We ran r²SCAN+rVV10 on the (100) surface of body-centred tetragonal (P42/mnm) GaN (in H2O at Δμ = -1.0 eV (reference: free H2O molecule at 0 K), lowest-γ termination found) (remark: this method missed its lab check) and found that its Es is 0.34 J/m².